DFT results

Compound; Symmetry; System; Method; Result
In3Al2Sb5; R3m; Ga substituting for Al (site 2 of 2), 1 in 8; DFT (LDA); theoretical occupied-unoccupied gap 0.000 eV
ZrPdAs; P63/mmc; neutral Pd-on-Zr antisite (site 2 of 2), 36-atom cell; DFT-PBEsol; theoretical occupied-unoccupied gap 0.000 eV
Hf3S2SeTe3; -; neutral Se vacancy in a sheet, 36-atom cell; DFT (LDA); theoretical occupied-unoccupied gap 0.000 eV
kagome-staircase nickel orthovanadate; -; Fe substitutional on Ni (Fe(Ni)) (site 2 of 2), sublattice concentration 1/6; DFT-HSE06; "theoretical occupied-unoccupied gap 1.970 eV; total spin magnetic moment of the cell 14 Bohr magnetons; maximum site-projected spin moment 3.548 Bohr magnetons"
orthorhombic In4Ga4As5Sb3; Amm2; Pb substitutional on In (PbIn) (next to 3 As and 1 Sb), 25% Pb-doped; r²SCAN+rVV10; theoretical occupied-unoccupied gap 0.000 eV
pyrite-type PbO2; Pa-3; Nb substituting for Pb, 1 in 16; DFT-r2SCAN; theoretical occupied-unoccupied gap 0.000 eV
cubic Li2O (dilithium oxide); Fm-3m; Be substitutional on Li (BeLi), sublattice concentration 1/32; DFT-HSE06; theoretical occupied-unoccupied gap 0.000 eV
orthorhombic In2Ga5GeP2As6; Amm2; pair in the far arrangement; DFT-HSE06; theoretical occupied-unoccupied gap 0.000 eV
triclinic In6N2PAs3; P1; -; DFT-HSE06; theoretical occupied-unoccupied gap 0.063 eV
cubic ZnPo (zinc polonide); F-43m; neutral Po-on-Zn antisite (PoZn), periodic cell with 32 atoms; BEEF-vdW; theoretical occupied-unoccupied gap 0.000 eV
monoclinic Ge2SeTe; Cm; As substitutional on Te (AsTe) (site 2 of 2), 25% As-doped; DFT-r2SCAN; theoretical occupied-unoccupied gap 0.000 eV
monoclinic Ga7As3Sb4; Cm; neutral As vacancy (VAs) (site 2 of 3), periodic cell with 42 atoms; r²SCAN+D3(BJ); theoretical occupied-unoccupied gap 0.000 eV
tetragonal In2Ga3As4Sb; I-4m2; neutral Ga-on-In antisite (GaIn), periodic cell with 30 atoms; DFT-r2SCAN; theoretical occupied-unoccupied gap 0.062 eV
Hg4SSe2Te; Pmm2; Al substituting for Hg (next to 2 Se and 2 Te), 1 in 16; DFT (LDA); theoretical occupied-unoccupied gap 0.000 eV
B-ditantalum pentoxide; -; Te substitutional on Ta (TeTa), sublattice concentration 1/8; DFT-PBEsol; theoretical occupied-unoccupied gap 0.000 eV
MoSeTe; P63mc; Sb substituting for Te, 25% Sb; rev-vdW-DF2; theoretical occupied-unoccupied gap 0.000 eV